Computed values

crystal, case, functional, remark, thermochemical onset at 0 K [eV]
gas-phase electron-impact dissociative ionization Au(N2) + e⁻ → Au⁺ + N2 + 2e⁻, -, ωB97M-V//ωB97X-D3(BJ), not checked against measurements, 8.93
gas-phase dissociative electron attachment e⁻ + mmp → CH3OCH2C(O)CH3 + CH3⁻, parent molecule: 1-methoxy-2-methyl-2-propoxyl radical, PBE0-D3(BJ)//ωB97X-D3(BJ), not checked against measurements, 0.40